Computed values

hybrid DFT (HSE06) predicts that a (11-20) film of Y<sub>2</sub>CF<sub>2</sub> (about 7 Å thick (on the ordered crystal's own axes), with Bi for the outermost Y) has a computed smallest direct gap of 1.533 eV.
hybrid DFT (HSE06) predicts that the (11-20) surface of KNaHg2Br6 (R-3) (14.2 Å film) has a computed smallest direct gap of 3.728 eV.